Calculated properties

formula & symmetry & case & theory & computed energy band gap [eV] & lab value \\
\hline
Lu$_2$AsTe & P6$_3$/mmc, no. 194 & lattice fixed to that of Sc$_2$AsTe & r²SCAN & 0.0 & - \\
Hf$_3$Se$_4$Te$_2$ & C2/m, no. 12 & - & HSE06+D3(BJ) & 0.5 & - \\
LaSeO & Cmce, no. 64 & lattice fixed to that of LaSO & evGW0@PBEsol & 1.6 & - \\
BiF$_3$ (bismuth(III) fluoride) & P6$_3$/mmc, no. 194 & - & HSE03 & 6.5 & - \\
In2AlP3 & Imm2 & - & HSE06@PBE & 2.1 & - \\
Fe$_3$PO$_7$ & R3m, no. 160 & lattice fixed to that of Ni$_3$PO$_7$ & vdW-DF2 & 0.0 & - \\
K$_2$PtF$_6$ (potassium hexafluoroplatinate) & P$\bar{3}$m1, no. 164 & - & HSE06@PBE & 4.8 & - \\
Al$_2$Ca$_6$O & Fm$\bar{3}$m, no. 225 & - & HSE & 0.0 & - \\
PbTl$_2$HgBr$_4$ & C2/m, no. 12 & ε$_{biax}$ = -1.5% in the (100) plane & GLLB-SC & 3.3 & - \\
RuTl$_4$O$_4$ & C2/m, no. 12 & - & r²SCAN & 0.0 & - \\
TiCa$_2$O$_3$F$_2$ & P4/nmm, no. 129 & lattice fixed to that of Sr$_2$TiO$_3$F$_2$ & HSE & 3.8 & - \\
KRhS2 & R3m & - & BEEF-vdW & 1.0 & - \\
TlF & P63/mmc & - & r2SCAN+rVV10 & 3.0 & - \\
Sr3GeO & Pnma & +0.75% biaxial strain in the (001) plane & sX-LDA & 0.5 & - \\
ScLaSrO$_4$ & I4mm, no. 107 & - & r²SCAN & 3.8 & - \\
87R-carborundum & - & - & r2SCAN+D3(BJ) & 2.4 & SiC (hexagonal, c = 1.5117 nm, P63mc): band gap 2.86 eV (300 K) \\
CS2 & P42/mnm & at 2 GPa & HSE03 & 3.1 & - \\
CP$_2$OSe$_2$ & P2$_1$2$_1$2$_1$, no. 19 & - & PBEsol+D3 & 0.8 & - \\
CO$_2$ (carbon dioxide) & Cmce, no. 64 & pressurized to 0.5 GPa & DD-PBE0 & 11.7 & - \\
BiCsSSe & R3m, no. 160 & ε$_{biax}$ = +1.6% in the (0001) plane & WC & 0.9 & - \\
HfS$_2$O$_6$ & P$\bar{3}$m1, no. 164 & - & HSE06+D3(BJ) & 5.6 & - \\
Au$_2$CeSi$_2$ & I4/mmm, no. 139 & - & LDA & 0.0 & band gap 0 eV (a metal, no gap) \\
kesterite-type ZnCu$_2$GeTe$_4$ & - & ε_[001] = +1%, uniaxial & HSE & 0.5 & - \\
gamma-Si3N4 & Fd-3m & -1.6% uniaxial strain along [110] & r2SCAN0 & 5.8 & unstrained Si3N4 (γ, spinel, Fd-3m): band gap 5.05 eV \\